Computed values

Formula, Case, Method, Remark, Result
bare Mo(110), "reaction Cl* + AlMe2* → AlMe2Cl (ligand's removal by a reducing agent's fragment; following AlMe2Cl → AlMe2* + Cl*; the grafted Al is bonded to three Mo of the surface), 1.12 nm² cell", RPBE//r2SCAN+rVV10, not checked against measurements, "reaction energy (to the separated products) 1.32 eV; reaction energy (to the adsorbed products, before desorption) 0.40 eV; desorption energy of the gaseous product 0.92 eV"
dissociation of adsorbed CHNH2 into adsorbed CNH2 and H on Ir(111), -, optB88-vdW//rev-vdW-DF2, not checked against measurements, reaction energy (each species adsorbed separately) -0.22 eV